[r²SCAN] tetragonal ZrAg2MgSe4 (I-4): elastic Debye temperature = 158.0 K
[r²SCAN] trigonal ZrCdN2 (P3m1), at the lattice parameters of ZnZrN2: elastic constant C44 = -82.29 GPa
[HSE] orthorhombic ordered Ge0.5Si0.5O2 (Fdd2), -1.5% strain applied along the [001] axis: calculated band gap = 6.48 eV
[HSE06+D3(BJ)] rhombohedral C3H12AlN (R3m) (remark: doubtful): hole mass (harmonic mean over directions) = 3.507 m_e
[SevenNet-l3i5 (machine-learned potential)] orthorhombic Au2SrGeO4 (I222) (remark: without LO-TO splitting): highest zone-center phonon frequency = 602 cm-1
[GGA-PBEsol] InAl5P5Sb (Cm): formation energy = -0.40 eV/atom
[SevenNet-l3i5 (machine-learned potential)] tetragonal Pt3CoY2Si4 (P-4m2): elastic constant C44 = 43.47 GPa, Poisson's ratio (Hill average) = 0.384, longitudinal speed of sound in a polycrystal = 4.669 km/s, transverse speed of sound in a polycrystal = 2.026 km/s, elastic Debye temperature = 266.3 K
[HSE06+D3(BJ)] rhombohedral Zr2PtS3Se3 (R3) (remark: doubtful: it includes the strain energy of another functional's geometry): formation energy = -1.20 eV/atom
[r²SCAN] Pb3Mg2S5 (C2/m): mean electron effective mass = 0.27 m_e
[GGA-PBEsol] tetragonal GaZn2LiS4 (I-42m), -2.4% biaxial (100) strain at constant perpendicular cell length: energy relative to the unstrained cell = 11.39 meV/atom, mean in-plane stress, positive in tension = -3.684 GPa
[GGA-PBEsol] monoclinic V5NbTa8 (Pm): volume = 16.0 Å³/atom
[SCAN+rVV10] monoclinic PbSrBa2S4 (P2/m): volume = 29.6 Å³/atom
[LDA] tetragonal Pd6MnAl (P4/mmm): net magnetic moment = 0.49 μB/atom
[HSE] MnCuNi2Al4 (P4/mmm) (remark: doubtful: it includes the strain energy of another functional's geometry): formation energy = -0.42 eV/atom
[r²SCAN] rhombohedral TaLi7O6 (R3), [0001]–[11-20] shear strain: +1.5%: calculated band gap = 4.96 eV
[r²SCAN+rVV10] trigonal CrTe3Se8 (P-3m1): formation energy = -0.16 eV/atom
[GGA-PBEsol] monoclinic MnScH5 (C2/c): volume = 6.8 Å³/atom
[HSEsol] Au2InBi (P4/mmm) (remark: without LO-TO splitting): highest zone-center phonon frequency = 118 cm-1
[LDA] monoclinic C16H6Cl2N4 (P2_1/c), at a pressure of 1 GPa: hole mass (harmonic mean over directions) = 1.883 m_e
[r²SCAN] CaCoNiGe2 (I-4m2): density of states within about 0.2 eV of the Fermi level = 0.442 states/eV per atom, spin polarisation near the Fermi level = 16.35 %, largest spin moment on one atom = 1.076 μB, orbital moment of the most magnetic element = 0.047 μB
[GGA-PBEsol] Ga2GeO (I-42d): formation energy = -0.59 eV/atom
[revTPSS] tetragonal Sb2B3N5 (I-4m2): density of states within about 0.2 eV of the Fermi level = 0.136 states/eV per atom
[HSE] NaLiLuSbS4 (P2/m): calculated band gap = 2.10 eV
[GGA-PBEsol] ZrMnCoSn (F-43m): lowest optical phonon at the zone centre (negative if imaginary) = 196.3 cm⁻¹
[PBEsol+D3(BJ)-ATM] Chevrel-phase Mo6US8, +3% biaxial (10-10) strain at constant perpendicular cell length (remark: doubtful: the result may have an error that comes from the set-up or the analysis): largest spin moment on one atom = 2.152 μB
[EAM (force field)] tetragonal AgCu2Au (P4/mmm): elastic constant C44 = 61.66 GPa, Poisson's ratio (Hill average) = 0.396, longitudinal speed of sound in a polycrystal = 3.646 km/s, transverse speed of sound in a polycrystal = 1.515 km/s, elastic Debye temperature = 208.8 K
[HSE] Cs2HfF4Br2 (C2/m), +2% biaxial strain in the (001) plane: calculated band gap = 6.26 eV
[r²SCAN] ScPd2Sb (Immm): calculated band gap = 0.00 eV
[r²SCAN+rVV10] monoclinic FeCeC2 (Cc) (remark: doubtful: it includes the strain energy of another functional's geometry): formation energy = -0.27 eV/atom
[MGGAC] trigonal Ni2CoV2Si4 (P3m1): net magnetic moment = 0.17 μB/atom
[WC] monoclinic In3Sc6Cd2Mg (C2/m): density of states within about 0.4 eV of the Fermi level = 0.808 states/eV per atom
[vdW-DF-C09] Ti2Mn4Al3 (P-3m1): net magnetic moment = 0.32 μB/atom